First-principles data

orthorhombic Ba2MgS3 [Immm, orthorhombic]; PBEsol; crystallographic density D_x 4.044 g/cm^3; mean nearest-neighbour (NN) spacing 2.855 Å; unit-cell parameter a 4.140 Å; b-axis length 6.163 Å; c lattice constant 12.72 Å; mean bond length between the Mg site and its 6 nearest neighbours 2.837 Å